DFT results

compound; symmetry; case; functional; remark; result
trigonal Mg₂ZnO₃; P-3m1, #164; Al at the Mg position; a hydrogen-like model (on r2SCAN's band mass); a hydrogen-like estimate; "HSE06-calculated depth ΔE of the deepest defect level from the closer of Ec and Ev 0.03 eV; aluminum donor binding energy below the conduction band edge with the HSE06 hybrid functional 0.03 eV"
cubic Y₂Ir₆B; Fm-3m, #225; -; r2SCAN meta-GGA; -; "shear modulus 123 GPa; Young's modulus of elasticity 314 GPa"
Tb3Ni4P4; Immm; (103) surface, no spin; r2SCAN meta-GGA; -; vacuum work function 3.18 eV
Sr2HfSi8O20; I422; -; PBE0; -; "computed minimum vertical gap between the valence and conduction bands 7.26 eV; ρ_calc 3.69 g/cm^3; energy above the convex hull of competing phases 40 meV per atom"
triclinic KNa₂Ge₃S₆; P-1, #2; -; HSEsol; -; "computed minimum vertical gap between the valence and conduction bands 2.77 eV; computed fundamental gap including spin–orbit effects 2.77 eV; ρ_calc 2.65 g/cm^3; energy above the convex hull of competing phases 15 meV per atom"
trigonal GaCrS₃; P3c1, #158; -; r2SCAN+rVV10; -; "ρ_calc 3.64 g/cm^3; energy above the convex hull of competing phases 30 meV per atom; cohesive energy 4.12 eV per atom"
orthorhombic La₄Pd₃Cu(001) surface; Pmm2, #25; -; r2SCAN meta-GGA; -; surface energy per unit area 0.71 J m⁻²
Ti5Ga2; Imma; (012) surface; DFT (PBEsol); -; surface energy per unit area 2.10 J m⁻²
hexagonal TlDy₄In₃Se₈; P-6m2, #187; -; HSE06 hybrid DFT; 4f levels left out; computed energy band gap 1.17 eV
triclinic La₈LuSc₇SbAsSe₁₂S₈Br₂(110) surface; P1, #1; -; r2SCAN meta-GGA; -; surface energy per unit area 0.64 J m⁻²
orthorhombic MgRh₂IrGaGe(001) surface; Pnma, #62; -; RPBE; -; "ΔE_H (RPBE) -0.63 eV; E_ads of OH (RPBE) 0.00 eV; H adsorption energy minus OH adsorption energy (RPBE) -0.63 eV"
tetragonal Mn₃Co₄Al(211) surface; I4/mmm, #139; -; r2SCAN meta-GGA; -; vacuum work function 4.04 eV
orthorhombic CaPdBi; Pnma, #62; -; r2SCAN meta-GGA; -; net magnetic moment μ 0.00 μB per atom
hexagonal KTi₄O₃N₂; P-6m2, #187; -; r2SCAN+rVV10; -; net magnetic moment μ 0.00 μB per atom
rutile NbO2; P42/mnm; (110) surface; r2SCAN meta-GGA; -; surface energy per unit area 1.10 J m⁻²
tetragonal SrNbCN; P4/nmm, #129; -; r2SCAN meta-GGA; -; volume 16.1 A^3/atom